Calculated properties

| Compound | Space group | Case | Functional | Remark | Result |
|---|---|---|---|---|---|
| 4H-SiC | P63mc | B on C's site next to interstitial O, 4H polytype, charge +1, Cs symmetry, local vibrational mode: the 2nd highest of 4, an asymmetric Si-B-Si stretch | PBEsol at r²SCAN's lattice | - | harmonic wavenumber 990 cm-1 |
| alpha-aluminum(III) oxide | R-3c | H at an interstitial site adjacent to a C dopant on an O site (H<sub>i</sub>–C<sub>O</sub>), charge -1, C1 symmetry, local vibrational mode: the highest of 4, mainly a stretch of C-H | HSE06 at r²SCAN's lattice | - | harmonic wavenumber 3211 cm-1 |
| H-saturated Si<sub>0.5</sub>Ge<sub>0.5</sub>(100)-(2×1) with one H per dimerized surface atom | - | band of the bend of GeH bonded to three Si (2 modes per cell) at the reacting site after the step Si-H* + MoO2Cl2 → Si-MoO2Cl* + HCl, 1.2 nm² cell | rev-vdW-DF2 | one random arrangement of the alloy; the product may have lower forms | harmonic wavenumber (intensity-weighted mean) 537 cm-1 |
| amorphous SiO<sub>2</sub> with 4.1 OH/nm² | - | band of the umbrella of CH3 bonded to N (2 modes per cell) at the reacting site after the step O-H* + O-Hf(C5H5)(NMe2)2* → (O)2Hf(C5H5)(NMe2)* + HNMe2 (earlier: HfCp(NMe2)3 binds at O-H and loses NMe2 as HNMe2), 1.5 nm² cell | DFT (PBEsol) | such values missed their lab check in r2SCAN+rVV10; one small patch, and a learned potential made the glass; the product may have lower forms | harmonic wavenumber (intensity-weighted mean) 1385 cm-1 |
| H-terminated Si(100)-(2×1) (one H per dimer atom) | - | gain peak (mostly the umbrella of CH3 bonded to C) in the infrared difference spectrum (after less before, reacting groups only, field normal to the surface, 20 cm-1 line width) of the step Si-H* + Hf(NEtMe)4 → Si-NEtMe* + HfH(NEtMe)3, 1.2 nm² cell | r²SCAN+rVV10 | the product may have lower forms | harmonic wavenumber 1389 cm-1 |
| hydroxylated m-HfO<sub>2</sub>(001) with 7.6 bridging OH/nm² | - | gain peak (mostly the symmetric C-H stretch of CH3 bonded to Si) in the infrared difference spectrum (after less before, reacting groups only, field normal to the surface, 20 cm-1 line width) of the step O-H* + SiMe3(NMe2) → O-SiMe3* + HNMe2, 1.1 nm² cell | r²SCAN+rVV10 | such values missed their lab check in r2SCAN+rVV10; the product may have lower forms | harmonic wavenumber 3009 cm-1 |
| AlN(10-10) with NH<sub>2</sub> and H coadsorbed one per site on all first-layer Al and N atoms respectively | - | band of the rock of CH3 bonded to C (mixed with the C-C stretch of CH3 bonded to C; N-C stretch of CH2 bonded to C and N; the 2nd highest in wavenumber of 3 such; 3 modes per cell) at the reacting site after the step N-H* + Hf(NEtMe)4 → N-Hf(NEtMe)3* + HNEtMe, 0.9 nm² cell | rev-vdW-DF2 | the product may have lower forms | harmonic wavenumber (intensity-weighted mean) 863 cm-1 |
| B3 aluminium arsenide | - | Si dopant on an Al site adjacent to an O dopant on an As site (Si<sub>Al</sub>–O<sub>As</sub>), charge +1, C3v symmetry, local vibrational mode: the highest of 5, 2-fold degenerate | HSE06 at r²SCAN's lattice | - | harmonic wavenumber (64-site cell, one k-point) 480 cm-1 |